First-principles data

Within PBEsol on r2SCAN geometries, a Ni atom occupying a Rh lattice site in RhSi [Pnma] (chemical-potential range limited by precipitation of the pure elements or by vacancies forming spontaneously, without other compounds as competing phases) (remark: not checked against measurements) is found to have a solution energy of Ni under Rh-rich conditions, relative to bulk Ni of 0.72 eV and a solution energy of Ni under Si-rich conditions, relative to bulk Ni of -1.05 eV.
One H2O molecule in glassy In₂O₃ (lowest-energy solute site in one amorphous cell, centred 2.03 Å from the nearest atom of the solute-free host, minimum solute–host separation r(H–O) = 1.31 Å) was studied in r2SCAN on r2SCAN+rVV10 geometries (remark: not checked against measurements; a learned potential made the glass; bonds of the glass change; for the intact gas, which may also react with the glass; the energy may include a settling of the glass), where its insertion energy (from the gas phase, negative when bound) equals 0.13 eV.
Within r2SCAN meta-GGA, the bound O–vacancy pair, with the vacancy on the Al site, in V₂AlC [P6₃/mmc] (O uptake from H₂O with H₂ evolution, at a site bordered by 2 Al and 2 V, counting the cost of creating the vacancy by moving one Al to its elemental phase) (remark: not checked against measurements) is found to have a solution energy without ZPE correction of 1.78 eV and an E_sol (with ZPE) of 1.57 eV.
an added Au atom in a-HfO₂ (total charge +2, EF halfway between the band edges, sample mean over cells with the metal at each cell's lowest-energy site) was studied in PBEsol on r2SCAN geometries (remark: not checked against measurements; a learned potential made the glass; the glass settled further in some cells; this method may prefer other sites), where its dissolution energy relative to bulk Au equals 3.67 eV and its formation energy with μ_Au set to the energy of an isolated Au atom equals -0.06 eV.
Within r2SCAN+rVV10 on rescaled r2SCAN geometries, a F interstitial defect in Ti₂AlC [P6₃/mmc] (lowest-energy site, F coordinated by 3 Al and 2 Ti, F from HF with H₂ as by-product) (remark: not checked against measurements) is found to have a solution energy without ZPE correction of -0.50 eV and an impurity solution energy after r2SCAN zero-point correction of -0.57 eV.
Within PBEsol on rescaled r2SCAN geometries, the bound S–vacancy pair, with the vacancy on the N site, in ZrN [Fm3̄m] (S uptake from H₂S with H₂ evolution, at a site bordered by 6 Zr, counting the cost of creating the vacancy by moving one N to its elemental phase) (remark: not checked against measurements) is found to have a solution energy without ZPE correction of 2.76 eV and an impurity solution energy after r2SCAN zero-point correction of 2.70 eV.
Within r2SCAN+rVV10, one NO molecule in glassy TiSi₂O₆ (lowest-energy solute site in one amorphous cell, centred 2.58 Å from the nearest atom of the solute-free host, minimum solute–host separation r(N–Ti) = 2.45 Å) (remark: not checked against measurements; a learned potential made the glass; the search can miss sites where the gas takes an electron or reacts) is found to have an insertion energy (from the gas phase, negative when bound) of -0.50 eV and a ZPE term in the dissolution energy of 0.05 eV.
Ge on N's site in Ta2N [P-31m] (the lowest of the inequivalent sites, rich limits set by the pure elements or spontaneous vacancies, ignoring other compounds) was studied in r2SCAN meta-GGA (remark: not checked against measurements), where its solution energy of Ge under Ta-rich conditions, relative to bulk Ge equals 3.05 eV and its solution energy of Ge under N-rich conditions, relative to bulk Ge equals 6.13 eV.
A P interstitial defect in Ti₂N [P4₂/mnm] (ground-state site, P displaces host N from its site, 6-fold Ti coordination, ejected N off the lattice, P from gaseous P2) was studied in RPBE on rescaled r2SCAN geometries (remark: not checked against measurements; the lowest interstitial has a host atom off its site, which may take a high barrier to reach; in the undisturbed crystal it would dissolve less, bind to vacancies more strongly and perhaps move faster), where its solution energy without ZPE correction equals 0.04 eV and its impurity solution energy after r2SCAN zero-point correction equals 0.10 eV.
A Na atom occupying an Ir lattice site in IrSi [Pnma] was studied in RPBE on r2SCAN geometries (remark: not checked against measurements), where its heat of solution of sodium (references: bulk Na and bulk Ir) equals 2.38 eV.
Within r2SCAN meta-GGA, a Rh atom occupying an Al lattice site in Ni₂Al₃ [P3̄m1] (lowest-energy inequivalent site) (remark: not checked against measurements) is found to have a heat of solution of rhodium (references: bulk Rh and bulk Al) of 1.27 eV.
a single Ir atom inserted into the a-Si:H network at 10 at.% H (total charge -1, EF halfway between the band edges, sample mean over cells with the metal at each cell's lowest-energy site) was studied in PBEsol on r2SCAN geometries (remark: not checked against measurements; a learned potential made the glass; the glass settled further in some cells), where its dissolution energy relative to bulk Ir equals -1.09 eV and its formation energy with μ_Ir set to the energy of an isolated Ir atom equals -9.46 eV.
Within r2SCAN+rVV10 on r2SCAN geometries, an added Ir atom in a-SrTiO₃ (total charge +2, EF halfway between the band edges, sample mean over cells with the metal at each cell's lowest-energy site) (remark: not checked against measurements; a learned potential made the glass) is found to have a dissolution energy relative to bulk Ir of 2.34 eV and a formation energy with μ_Ir set to the energy of an isolated Ir atom of -5.23 eV.
an extra molybdenum atom in a bond-switched, ordinary-density glassy SiO₂ model (total charge +1, EF halfway between the band edges, sample mean over cells with the metal at each cell's lowest-energy site) was studied in HSE06 on r2SCAN geometries (remark: not checked against measurements; the glass is a bond-switching model), where its formation energy with μ_Mo set to the energy of an isolated Mo atom equals -1.54 eV.
A Br interstitial defect in TaN [P6̄2m] (minimum-energy configuration, Br_N plus kicked-out N, Br coordination 5 Ta + 4 N, off-lattice host N, μ_Br from HBr (reactant) and H₂ (product)) was studied in r2SCAN meta-GGA (remark: not checked against measurements; the small cell strains the interstitial, raising its energy), where its solution energy without ZPE correction equals 9.63 eV and its E_sol (with ZPE) equals 9.65 eV.
Zr on Al's site in PtAl2 [Fm-3m] (rich limits set by the pure elements or spontaneous vacancies, ignoring other compounds) was studied in RPBE on r2SCAN geometries (remark: not checked against measurements), where its solution energy of Zr under Pt-rich conditions, relative to bulk Zr equals -0.87 eV and its solution energy of Zr under Al-rich conditions, relative to bulk Zr equals 0.45 eV.